PBE+rVV10L predicts that the (010) facet of NiPdGeSi (Pmn2₁, no. 31) (16.6 Å slab) (remark: doubtful: it includes the strain energy of another functional's geometry) has a surface energy of 1.5 J m-2.

DFT (PBEsol) predicts that the (110) surface of RuAl2 (I4/mmm) (8.9 Å film) has a vacuum work function of 4.5 eV.

DFT (PBE) gives AlIn₂NAs₂ (Imm2, no. 44) a N(E) within ~0.2 eV of EF of 0.088 states/eV per atom.

MACE-MPA-0 (machine-learned potential) predicts that a neutral Co-on-Ru antisite (CoRu) in Co₃RuSi₄ (R3, no. 146) (32-atom cell, chemical potentials of the pure elements) has a defect formation energy of 0.2 eV.

DFT (PBEsol) gives the (11-20) facet of Sn₂AuPd₂ (P3m1, no. 156) (6.7 Å slab) (remark: doubtful) a N(E) within ~0.2 eV of EF of 0.423 states/eV per atom.

DFT (PBEsol) gives Ga substituting for Si in 3R-CaSi2 (R-3m) (under -1.2% of biaxial strain in the (0001) plane, 1 in 32) an a-axis length of 3.764 Å, a unit-cell parameter c of 15.74 Å, a mean distance between the dopant and its 3 nearest neighbours of 2.439 Å and a per-atom volume change ΔV/V0 of -0.035 %.

rSCAN predicts that matlockite-type SrFCl has a calculated widest DOS gap near the Fermi level EF of 6.550 eV and a calculated occupied-unoccupied gap of 6.550 eV.

DFT (PBE) predicts that the (001) facet of baddeleyite-type TaNO (7.7 Å slab) has an avg. NN distance rNN of 1.958 Å, a film thickness measured between the outermost atomic centers of 7.331 Å and a minimum atomic pair distance r_min of 1.917 Å.

HSE06@PBE predicts that the (100) surface of Al2BP3 (I-4m2) (7.2 Å film) has a calculated direct band gap of 1.836 eV.

DFT (r2SCAN) predicts that RuHfB (P-62m, no. 189) (remark: doubtful: it includes the strain energy of another functional's geometry) has a formation energy per atom of -0.8 eV atom⁻¹.

DFT (PBEsol) gives Si₂SnGe (P2₁/m, no. 11) a formation energy per atom of 0.1 eV atom⁻¹.

revPBE+D3(BJ) predicts that a 2D sheet of 4H-SnS₂ (P6₃mc, no. 186) (5-layer stack) has an energy of cleavage of 0.6 J m-2.